Ni12Mg2P7 in P-6 was studied in r2SCAN meta-GGA, where its interband ε2 (0.5 eV) equals 74, its interband ε2 (0.75 eV) equals 48, its interband ε2 (1 eV) equals 38, its interband ε2 (1.25 eV) equals 26, its interband ε2 (1.5 eV) equals 19 and its interband ε2 (2 eV) equals 15.